First-principles data

Compound	Functional	Remark	Static dielectric constant ε$_{0}$
glassy Te-Ge-As (37 at.% Ge and 24 at.% As, balance Te)	r²SCAN	a learned potential made the glass	27.6
glassy Se-Ge-As-Si (28 at.% Ge, 10 at.% As and 10 at.% Si, balance Se)	r²SCAN	a learned potential made the glass	12.3
amorphous Ta48Ti38Al14 oxide	r²SCAN	a learned potential made the glass	18.1
glassy Se-As-Si (29 at.% As and 12 at.% Si, balance Se)	r²SCAN	a learned potential made the glass	8.22
glassy In-Si-Sn-O (cation ratio In:Si:Sn = 84:10:6)	r²SCAN	a learned potential made the glass	14.6
glassy niobium titanium oxide (Nb$_{0.59}$Ti$_{0.41}$O$_{2.295}$)	r²SCAN	a learned potential made the glass	27.2
glassy hafnium zirconium aluminum tantalum oxide (Hf$_{0.35}$Zr$_{0.29}$Al$_{0.2}$Ta$_{0.16}$O$_{1.98}$)	r²SCAN	a learned potential made the glass	19.0
glassy SiSrON (33.5 at.% Si, 10 at.% Sr, 15.2 at.% O and 41.2 at.% N)	r²SCAN	a learned potential made the glass	9.53
glassy HfAlZrSiON (23.8 at.% Hf, 7.9 at.% Al, 5.5 at.% Zr, 2.4 at.% Si, 30.8 at.% O and 29.6 at.% N)	r²SCAN	a learned potential made the glass	21.0
glassy Se-Ge-Te-Sb (25 at.% Ge, 24 at.% Te and 20 at.% Sb, balance Se)	r²SCAN	a learned potential made the glass	31.4
glassy indium zinc tin tungsten oxide (In$_{0.67}$Zn$_{0.15}$Sn$_{0.09}$W$_{0.09}$O$_{1.605}$)	r²SCAN	a learned potential made the glass	15.9
glassy In-Al-O (cation ratio In:Al = 61:39)	r²SCAN	a learned potential made the glass	13.1